Simulation summary

With r2SCAN meta-GGA, we obtain for Ga₂Rh₅Ge [Pbam] an energy change ΔE on giving off solid Ga of 1.56 eV per atom.